Simulation summary

jalpaite Ag₃CuS₂ / GGA-PBEsol / lattice constant a 8.182 Å / lattice constant c 12.265 Å; vs experiment: a = 8.648 Å (jalpaite, tetragonal I4_1/amd)